First-principles data

1. aqueous [Fe(CN)6]⁴⁻, octahedral, singlet, ligand bound by 6 C; ligand, in any protonation state: cyanide: ωB97M-V/SMD//B3LYP-D4 with no outer waters HOMO level -7.796 eV, E(LUMO) (may correspond to a diffuse state) 1.385 eV, solvation free energy (continuum model) -2577.2 kJ mol⁻¹, μ about the COM 0.00 D